Calculations on Mg4PoSe3 in P-6m2 with r2SCAN meta-GGA yield a bulk modulus B0 of 59 GPa.
Calculations on Y4C7 in P2_1/c with HSE06 hybrid DFT yield a calculated bandgap energy of 1.19 eV.